formula, system, method, remark, "VBO, Si relative to a-SiO2, Ev(Si) − Ev(a-SiO2) [eV]", height of the amorphous SiO2 conduction band edge above that of Si [eV]
SiO2/Si(110) system, interface 2, HISS, one small model of the interface; the same calculation in HSE06 missed its lab check, 4.10, 3.04